Q: What does EAM (force field) give for the (010) surface plane of intermetallic TaW (Cmmm, #65) (4.6 Å thick film)?
A: The surface energy is 2.25 J/m2.

Q: What does DFT (PBEsol) give for the (100) surface plane of TiTaGe₂Si₂ (C2, #5) (10.6 Å thick film)?
A: The density of states within about 0.2 eV of the Fermi level is 0.499 states/eV per atom.

Task: estimate the r2SCAN+rVV10 result for a sheet of TaMoSe4 (Cm) (3 layers).
Answer: cleavage energy 0.43 J/m2

Q: What does DFT (PBE) give for silicon on the phosphorus site (site 2 of 2) in ordered GaP₀.₅As₀.₅ (R3m, #160) (x_Si = 12.5%)?
A: The lattice constant a is 3.979 Å, the lattice constant c is 39.17 Å, the mean distance from the doped site to its 4 nearest neighbours is 2.401 Å and the change in volume per atom is 0.553 %.

Task: estimate the r2SCAN+SOC result for zinc on the lithium site in Li₂AuP (lithium gold phosphide) (P6₃/mmc, #194) (1 out of 16).
Answer: density of states within about 0.4 eV of the Fermi level 0.123 states/eV per atom

Task: estimate the PBE+D3 result for BaSrH₃NO₆ (P6̄, #174).
Answer: computed band gap 2.62 eV

Task: estimate the PET-MAD-S 1.6 (machine-learned potential) result for the (100) surface plane of TiNiSi₂ (titanium nickel silicide) (Pmn2₁, #31) (3.8 Å thick film).
Answer: surface energy 1.58 J/m2

Task: estimate the DFT (PBEsol) result for the (010) surface plane of ordered Mg₀.₈Zn₀.₂O (Immm, #71) (6.3 Å thick film).
Answer: surface energy 0.96 J/m2

Q: What does DFT (PBEsol) give for Li₂NbBiO₆ (lithium niobium bismuth oxide) (R3̄, #148) (remark: without LO-TO splitting)?
A: The highest zone-center phonon is 752 cm-1.

Task: estimate the HSE06@PBE result for the (110) surface plane of cubic lithium sulfide (4.0 Å thick film).
Answer: computed band gap 4.34 eV

Q: What does PBE+D3(BJ) give for tetragonal FeTe (P4/nmm)?
A: The magnetic moment is 1.01 μB/atom.

Q: What does rVV10 give for TiCr₂Si₆ (titanium chromium silicide) (C222, #21) (remark: doubtful: it includes the strain energy of another functional's geometry)?
A: The formation energy is -0.24 eV/atom.

Task: estimate the DFT (PBEsol) result for AlB2-type zirconium diboride.
Answer: density of states within about 0.4 eV of the Fermi level 0.102 states/eV per atom

Q: What does HSE06@PBE give for the (110) surface of AlN (F-43m) (9.3 Å film)?
A: The electron affinity is 2.72 eV.
In experiments on AlN (phase not stated), the electron affinity is 1.9 eV (clean surface, approximate).

Q: What does rVV10 give for an atomically thin sheet of MoSeTe (P3̄m1, #164) (3-layer) (remark: doubtful)?
A: The electron affinity is 3.82 eV.

Task: estimate the DFT (PBE) result for the (112̄0) surface plane of YAlO₃ (yttrium orthoaluminate) (R3̄c, #167) (10.5 Å thick film).
Answer: electron affinity 2.40 eV

Task: estimate the DFT (PBEsol) result for ZrTiO4 (P2/c).
Answer: shortest distance between two atoms 1.918 Å

Task: estimate the DFT (PBE) result for ordered In₀.₅Ga₀.₅As₀.₅Sb₀.₅ (P3m1, #156).
Answer: density of states within about 0.4 eV of the Fermi level 0.080 states/eV per atom

Q: What does DFT-LDA give for RuNiSi₂ (ruthenium nickel silicide) (P2₁, #4) (remark: doubtful: it includes the strain energy of another functional's geometry)?
A: The formation energy is -0.66 eV/atom.

Task: estimate the DFT (PBE) result for ordered Sn₀.₁₂₅Si₀.₈₇₅C (Pm, #6).
Answer: computed widest gap near the Fermi level 1.535 eV and computed gap between filled and empty levels 1.535 eV

Q: What does DFT (PBEsol) give for YAl₂GaN₄ (yttrium aluminum gallium nitride) (P2/m, #10)?
A: The lattice constant a is 5.227 Å, the lattice constant b is 3.086 Å, the lattice constant c is 5.307 Å, the density is 5.497 g/cm³, the mean distance to the nearest neighbour is 2.089 Å and the mean distance from Ga to its 6 nearest neighbours is 2.208 Å.

Q: What does DFT (PBEsol) give for the (112̄0) surface plane of ordered In₀.₆Al₀.₄P (R3m, #160) (8.1 Å thick film)?
A: The surface energy is 0.73 J/m2.

Task: estimate the PET-OMat-S (machine-learned potential) result for bismuth on the tin site in half-Heusler ScAuSn (F4̄3m, #216) (1 out of 8).
Answer: substitution energy 0.80 eV

Task: estimate the DFT-LDA result for the (111) surface plane of intermetallic PdPt₃ (Pm3̄m, #221) (6.9 Å thick film).
Answer: work function 5.97 eV

Q: What does HSE06+D3(BJ) give for BaCaHf2O6 (I-42m)?
A: The computed band gap is 5.75 eV.

Task: estimate the MACE-MPA-0 (machine-learned potential) result for Ti₂Mo₂CN₃ (Imm2, #44) (remark: without LO-TO splitting).
Answer: highest zone-center phonon 523 cm-1

Q: What does r2SCAN meta-GGA give for a (001)-oriented film of intermetallic YNi (≈11 Å thick, Ni → Si substitution at the outermost Ni sites)?
A: The work function is 3.23 eV.

Q: What does DFT (PBEsol) give for the (0001) surface plane of TaGeSi (P3₂12, #153) (4.4 Å thick film)?
A: The work function is 4.39 eV.

Task: estimate the DFT (PBE) result for a neutral hafnium monovacancy (site 1 of 2) in ordered Hf₀.₇₅Ti₀.₂₅N (I4/mmm, #139) (32 atoms per supercell).
Answer: mean outward shift of the defect site's first shell of neighbours 0.059 Å and largest shift of a host atom 0.124 Å

Task: estimate the DFT (PBEsol) result for the (112̄0) surface plane of L11 NiCu (R3̄m, #166) (4.9 Å thick film).
Answer: density of states within about 0.2 eV of the Fermi level 1.221 states/eV per atom

Q: What does DFT (PBEsol) give for a neutral silver monovacancy in AgAuF₄ (silver tetrafluoroaurate) (I4/mcm, #140) (24-atom supercell, referenced to the pure elements)?
A: The formation energy is 1.17 eV.

Task: estimate the DFT-LDA result for an atomically thin sheet of 1T-titanium diselenide (1-layer slab) (remark: doubtful).
Answer: work function 5.50 eV